Calculated properties

We ran PET-OMat-S (machine-learned potential) on Zr2Al (I4/mcm) (+0.8% biaxial strain in the (001) plane) and found that its volume is 21.2 Å³/atom.

When alpha-Mg3Bi2 (P-3m1) is calculated with PBE, the volume is 29.0 Å³/atom.